Crystal, Space group, System, Theory, Remark, Heat of solution of gold (references: bulk Au and bulk Ta) [eV]
Ta4N3, I4/mmm, "gold on the tantalum site (Au_Ta), NaCl-type lattice with ordered vacancies, most favourable of the nonequivalent sites", optB86b-vdW on r2SCAN geometries, not checked against measurements, 3.25